First-principles data

- Sr2MgAlIn2 (space group P1, no. 1): HISS V/N 28.9 Å³/atom
- Hf4SnS6Se4 (space group P3m1): rVV10 V/N 24.2 Å³/atom
- ordered Hg0.5Zn0.5Te (space group I-42d, no. 122), under an applied pressure of 4.5 GPa: MACE-MPA-0 (machine-learned potential) V/N 30.4 Å³/atom
- Co2NiSi6 (space group P-3m1, no. 164): DFT-LDA V/N 12.4 Å³/atom
- Y2TeSeF2 (space group C2/m, no. 12), under biaxial strain of +0.5% in the (010) plane: DFT (PBEsol) V/N 22.3 Å³/atom
- PtPd2NiGe2 (space group P-4m2, no. 115): DFT (PBEsol) V/N 14.4 Å³/atom
- NiAgIn4 (space group P4/mmm, no. 123), under an applied pressure of 1.5 GPa: HSE06 hybrid DFT V/N 21.3 Å³/atom
- Ga2NSb (space group Pmc2_1, no. 26): MACE-MPA-0 (machine-learned potential) (remark: doubtful: it relaxed to a cell whose proportions differ from the given one's by over 8%) V/N 19.2 Å³/atom
- BAl4Sb5 (space group Cm): r2SCAN meta-GGA V/N 27.0 Å³/atom
- MgCaScIn (space group F-43m, no. 216): DFT (PBEsol) V/N 24.5 Å³/atom
- BaLaCu2Ge2 (space group P4mm, no. 99): DFT (PBEsol) V/N 22.6 Å³/atom
- TaNbPt4Al6 (space group I4/mmm, no. 139): optPBE-vdW V/N 15.8 Å³/atom